amorphous HfO2 surface at a coverage of 6.7 OH per nm², surface Hf atom (bonded to 6 O, and to Cl of the adsorbate; 3.1 Å below the adsorbate-free surface's top heavy atom) beside intact adsorbed InCl3, areal coverage of 0.84 per square nanometer by PBEsol ΔSCF on r2SCAN+rVV10 geometries (remark: its lab check passed, but had no case like this; one small patch, and a learned potential made the glass; its calibration, in a metal, may not carry over; less sure for a transition metal in a compound) => EB(Hf 4f7/2) (adsorbate-free surface E_vac = 0, calibrated to one experimental line) 20.78 eV